DFT-r2SCAN predicts that YRh5SnP2 (space group #123) has an atomic volume of 15.4 Å³ per atom.

r2SCAN+rVV10 predicts that CuMg3Cl8 (space group #12) has an atomic volume of 21.7 Å³ per atom.

DFT-r2SCAN gives ScMgPd14 (space group P4/mmm) an atomic volume of 15.2 Å³ per atom.

DFT-r2SCAN gives BaAu4 (space group #139) an atomic volume of 24.5 Å³ per atom.

DFT-r2SCAN predicts that Ag3Cu2PuO6 (space group C2/m) has an atomic volume of 13.7 Å³ per atom.

DFT-r2SCAN predicts that Pt9GaSn2 (space group #123) has an atomic volume of 15.8 Å³ per atom.

DFT-r2SCAN predicts that YNpO4(OH)2 (space group #2) has an atomic volume of 12.4 Å³ per atom.

DFT-r2SCAN predicts that K3TiO3(NH2) (space group #2) has an atomic volume of 15.4 Å³ per atom.